Simulation summary

Compound	Case	Method	Conduction band minimum below the vacuum level [eV]
Mo$_2$NbReS$_8$	nanosheet, biaxial in-plane strain ε = +1%	RPBE	4.42
GeSc$_2$Te$_4$	nanosheet, ε = +2.4% along the shortest lattice translation, zero transverse strain	SCAN	4.54